We ran HSE06 on KIn(C2O4)2·4H2O in I4_1/a and found that its calculated electronic band gap is 5.48 eV.

We ran r²SCAN+rVV10 on Pu2MnKSe4 in Cmcm and found that its calculated VBM-to-CBM gap of the insulating spin channel is 2.14 eV.